[PET-OMat-S (machine-learned potential)] Pb7S4Se3 [R-3m], R-3m order with 43% unlike pairs: energy difference ΔE with respect to the R3̄m arrangement having 29% dissimilar-atom pairs = 0.287 meV per atom
[DFT (LDA)] rhombohedral Sc₄In₃N₇ [R3̄m], R3̄m ordered phase, 14% dissimilar pairs (remark: doubtful: it includes the strain energy of another functional's geometry): energy difference ΔE with respect to the R3̄m arrangement having 29% dissimilar-atom pairs = -9.951 meV per atom